Calculations on SnSiGeO6 (P1) with GGA-PBEsol yield a shear modulus (VRH average) of 17.61 GPa, a Hill-averaged Young's modulus of 44.03 GPa, a highest phonon frequency at q = 0 for the cell used in the calculation of 986.0 cm⁻¹, an energy of mixing ΔE_mix (reference states: SnGe2O6 and SnSi2O6, both in space group C2) of 4.505 meV atom⁻¹, a VRH Poisson's ratio of 0.250 and a longitudinal sound speed in the polycrystalline material of 3.615 km/s.